First-principles data

With DFT (PBEsol), we obtain for AgSi2Sb2As (space group Cc) a DOS within ~0.4 eV of E_F of 0.215 states/eV per atom.
With DFT (PBEsol), we obtain for monoclinic Ag2In5 (space group C2/m) (fixed Cu2In5 cell) an avg. NN distance r_NN of 2.890 Å and an avg. NN distance at the Ag site (6 neighbors) of 2.835 Å.
With r2SCAN meta-GGA, we obtain for TiVGe2 (space group Pmm2) an a of 2.922 Å, a b-axis lattice constant of 4.101 Å, a length of lattice vector c of 5.044 Å, a D_calc of 6.704 g/cc, an avg. NN distance r_NN of 2.642 Å and a shortest center-to-vertex distance in the V coordination polyhedron of 2.628 Å.
With DFT (PBEsol), we obtain for tetragonal Tl2NiCl5 (space group I4mm) a frequency of the lowest Γ-point optical mode (negative values denote imaginary frequencies) of 12.82 cm⁻¹.
Calculations on trigonal Ti9Hg3CN2 (space group P-3m1) (fixed Ti9Zn3CN2 cell) with DFT (PBEsol) yield a calculated energy band gap of 0.00 eV.
Calculations on V3GaN (space group Cmcm) with HSE06 hybrid DFT yield a DOS within ~0.2 eV of E_F of 0.479 states/eV per atom.
Calculations on Ba2CaMoO6 (space group C2/m) with r2SCAN meta-GGA (remark: doubtful: two programs disagree under PBEsol) yield a harmonic mean of the directional hole effective masses of 3.868 m0.
Calculations on tetragonal Ni2AuCuIn8 (space group P422) with r2SCAN meta-GGA yield a DOS within ~0.4 eV of E_F of 0.405 states/eV per atom, an elastic stiffness constant C11 of 123.7 GPa, an elastic stiffness constant C12 of 60.08 GPa, an elastic stiffness constant C13 of 65.10 GPa and an elastic stiffness constant C33 of 126.5 GPa.
Calculations on monoclinic C2H6Zn (space group P2_1/c) with HSE06+BSE yield an exciton binding energy (lowest direct state) of 1.417 eV, an optical gap (lowest bright exciton) of 4.335 eV and a refractive index at 589 nm including excitonic effects of 1.852.
Calculations on hexagonal Y2SnC (space group P6_3/mmc) with SevenNet-l3i5 (machine-learned potential) yield an atomic volume of 22.2 Å3/atom.
With DFT-LDA, we obtain for VTaSi (space group I4/mmm) (on the lattice of ZrTaSi) a DOS within ~0.2 eV of E_F of 1.115 states/eV per atom.
With rev-vdW-DF2, we obtain for tetragonal RuBi4Cl2 (space group I4/m) (remark: doubtful) a harmonic mean of the directional hole effective masses of 2.263 m0.
Calculations on ZrTiSSe3 (space group Pm) (+1% uniaxial strain along [001]) with r2SCAN+rVV10 yield an atomic volume of 23.4 Å3/atom.
With DFT (PBEsol), we obtain for GaAlBi2 (space group Fdd2) a R(589 nm) of 40.00 %, a n(589 nm) of 3.542, an extinction coefficient κ (λ = 589 nm) of 1.728, a n(193 nm) of 0.671 and an extinction coefficient κ (λ = 193 nm) of 1.997.
Calculations on rhombohedral Zr2GaB (space group R-3m) with SevenNet-l3i5 (machine-learned potential) yield a Hill-averaged shear modulus G_H of 38.43 GPa, an E_Hill of 102.8 GPa, an elastic stiffness constant C11 of 154.8 GPa, an elastic stiffness constant C12 of 67.56 GPa, an elastic stiffness constant C13 of 93.24 GPa and an elastic stiffness constant C33 of 135.6 GPa.
With HSE06 hybrid DFT, we obtain for rhombohedral Zr3TaNb8 (space group R3m) an E_form of 0.08 eV/atom.
Calculations on orthorhombic HfSi2O6 (space group C222) with DFT-LDA yield a calculated minimum vertical band gap of 4.998 eV.
Calculations on Tl2PbBr4 (space group C2/m) (-2.4% uniaxial strain along [100]) with DFT (PBEsol) yield an electron band mass of 0.25 m0.
Calculations on orthorhombic CaRhSe3 (space group Cmcm) with r2SCAN meta-GGA yield a DOS within ~0.2 eV of E_F of 0.504 states/eV per atom.
Calculations on Ag2ZnSiSe2Te2 (space group C2) (+2% uniaxial strain along [100]) with B3PW91 yield a calculated minimum vertical band gap of 1.483 eV.
Calculations on rhombohedral La2ZnPtO6 (space group R-3) with HSE06 hybrid DFT (remark: doubtful: it includes the strain energy of another functional's geometry) yield an E − E(P21/c) of 19.53 meV atom⁻¹.
With HSE06 hybrid DFT, we obtain for hexagonal Lu3NiGa2Al3 (space group P-62m) a calculated energy band gap of 0.00 eV.
Calculations on B4P3As (space group Amm2) with DFT (PBEsol) yield an atomic volume of 12.1 Å3/atom.
Calculations on tetragonal Ba2TiPbO6 (space group P4/mmm) with HSE06 hybrid DFT yield a calculated minimum vertical band gap of 1.539 eV.
With r2SCAN+SOC, we obtain for tetragonal Mn3NbFe2 (space group P4/mmm) a magnetic moment of 2.32 μB/atom.
With PET-OMAD-S (machine-learned potential), we obtain for Zn2Pb2SbPAs2 (space group P1) a compression modulus of 45 GPa.
With PET-OMat-S (machine-learned potential), we obtain for Mo2WGe2 (space group P4/mbm) a Hill-averaged shear modulus G_H of 62.15 GPa, an E_Hill of 169.1 GPa, an elastic stiffness constant C11 of 254.3 GPa, an elastic stiffness constant C12 of 189.7 GPa, an elastic stiffness constant C13 of 168.8 GPa and an elastic stiffness constant C33 of 252.8 GPa.
With N12, we obtain for monoclinic ordered Sc2S0.5Se2.5 (space group C2/m) (under uniaxial strain of +2.4% in the [100] direction) a DOS within ~0.2 eV of E_F of 0.143 states/eV per atom.
Calculations on trigonal LiYbAu2P2 (space group P-3m1) with BEEF-vdW (remark: doubtful: differences from other cells or methods may come from unequal k-meshes, smearings or other settings) yield an E_form of -0.64 eV/atom.
With SevenNet-l3i5 (machine-learned potential), we obtain for Al2AgAuO4 (space group P-6m2) an E_form of -1.93 eV/atom.
With HSE06 hybrid DFT, we obtain for trigonal Li7Ag2 (space group P-31m) (remark: without LO-TO splitting) a maximum zone-center phonon frequency (no LO-TO splitting) of 367 cm⁻¹.
With r2SCAN+D3(BJ), we obtain for triclinic CH7Ga3O (space group P-1) (at 1.5 GPa) an atomic volume of 12.5 Å3/atom.